Computed values

When tetragonal Al5Co4Mn (space group P4/mmm) is calculated with r2SCAN meta-GGA, the maximum phonon frequency is 415 cm-1, the average phonon frequency is 274 cm-1, the Debye temperature from the mean phonon frequency is 526 K, the widest gap in the phonon density of states is 28 cm-1, the ZPVE is 51.0 meV atom⁻¹ and the specific heat cv at 298 K is 0.503 J g⁻¹ K⁻¹. We ran HSE06 hybrid DFT on Ba4In2Se2S5 (space group P4/mbm) and found that its high-frequency relative permittivity is 5.22, its index of refraction is 2.28, its refractive index anisotropy (Δn) is 0.114, its normal-incidence reflectivity from ε∞ is 0.153 and its high-frequency polarizability α∞ is 51.6 Å³ per formula unit. When holes in Mg4P6N12Te (space group I-43m) is calculated with HSE06+SOC, the thermopower S with 1e+18 carriers/cm³ at 600 K is 767 uV/K, the thermopower S with 1e+19 carriers/cm³ at 600 K is 568 uV/K, the thermopower S with 1e+20 carriers/cm³ at 600 K is 370 uV/K and the thermopower S with 1e+21 carriers/cm³ at 600 K is 174 uV/K. We ran r2SCAN+SOC on tetragonal PdFeHf2Sb2 (space group I-42d) (remark: The undoped crystal's own electrons and holes change the coefficient by 10 μV/K or more up to 10¹⁹ per cm³ at 900 K, and the second set's often at heavier doping and lower temperature too. Those values hang on the gap, and on giving electrons and holes the same relaxation time. HSE06 gives these bands a gap of 1.20 eV) and found that its undoped conductivity σ divided by scattering time τ at 600 K is 0.0013 ×10¹⁸ per Ω m s and its undoped conductivity σ divided by scattering time τ at 900 K is 0.053 ×10¹⁸ per Ω m s. We ran r2SCAN+SOC on conduction electrons in rhombohedral CsClO3 (space group R3m) and found that its thermopower S with 1e+18 carriers/cm³ at 300 K is -598 uV/K, its thermopower S with 1e+19 carriers/cm³ at 300 K is -401 uV/K, its thermopower S with 1e+20 carriers/cm³ at 300 K is -217 uV/K and its thermopower S with 1e+21 carriers/cm³ at 300 K is -77 uV/K. We ran r2SCAN meta-GGA on tetragonal SnHgK2Se4 (space group I-42m) and found that its powder SHG coefficient is 14.4 pm/V, its maximum SHG coefficient d for parallel pump and harmonic polarizations is 19.7 pm/V and its Miller's delta is 0.119 pm/V. When monoclinic Pb2KCl5 (space group P21/c) is calculated with r2SCAN+rVV10, the specific heat cv at 298 K is 0.307 J g⁻¹ K⁻¹. We ran r2SCAN+rVV10 on triclinic SeS2 (space group P1) (remark: without LO-TO splitting) and found that its highest phonon wavenumber at q = 0 (without LO–TO splitting) is 461 cm-1.